Calculated properties

* CuMnOSe (P63mc, hexagonal): r2SCAN+rVV10 volume 15 Å³/atom
* MnAl2VTeSe4 (Pm, monoclinic): r2SCAN shear modulus 16 GPa, Young's modulus 40 GPa
* YNiHfN3 (P4/nmm, tetragonal): r2SCAN net magnetic moment 0.0 μB/atom
* L12 Mn3Sb (Pm-3m, cubic): r2SCAN volume 16 Å³/atom
* MgRu (C2, monoclinic): r2SCAN density 6.56 g/cm³, energy above competing phases 55 meV/atom, cohesive energy 4.06 eV/atom, states at Fermi level 0.55 per eV per atom
* MgCd2Te3 (Cmc21, orthorhombic), light: lamp, lifetime: 1, gap: HSE06, bands: semilocal: a photovoltaic cell's simulation (drift-diffusion, with HSE06's gap and AMSET on r2SCAN's bands) cell efficiency under the lamp 24.4 %, open-circuit voltage under the lamp 0.96 V, short-circuit current per watt under the lamp 319 mA/W, fill factor under the lamp 79 %
* Mn8Rh7Cu (Pm-3m): r2SCAN+rVV10 formation energy -0.4 eV/atom
* Mn2RhPd2 (Cmmm): r2SCAN (remark: the magnetic order is undecided) largest atomic moment 3.93 μB, magnetisation 0.71 T, size of the spin polarisation at Fermi level 10 %, lead of parallel spins over the best other order -187 meV per magnetic atom
* TlAgBiF6 (Cmmm), (021) surface: r2SCAN ionization energy 6.3 eV
* TaMoC (C2/m), (201) surface: r2SCAN work function 4.1 eV
* Sr12Pb4Po3Te13 (Im-3m, cubic): r2SCAN+rVV10 net magnetic moment 0.0 μB/atom
* 6H-BaTcO3 (P63/mmc): r2SCAN largest altermagnetic splitting 0.14 eV, mean altermagnetic splitting 0.017 eV, lead of the best altermagnetic order over the best other 51.4 meV per magnetic atom